First-principles data

| Crystal | Space group | System | Functional | min. optical phonon freq. at Γ (imag. as negative) [cm^-1] |
|---|---|---|---|---|
| 1T-niobium ditelluride | P-3m1 | +1.5% equibiaxial strain in (0001) | vdW-DF-C09 | 116.3 |